- Mn6CuAlC2 in P4/mmm, Ti_Mn defect (site 1 of 3), on 1 of 24 sublattice sites: r2SCAN meta-GGA density of electronic states g(E) within roughly 0.4 eV on either side of the Fermi level 0.581 states/eV per atom, spin polarization P close to the Fermi level -19.95 %, net spin magnetisation per cell 59 μ_B, highest spin moment of any atom 2.856 μ_B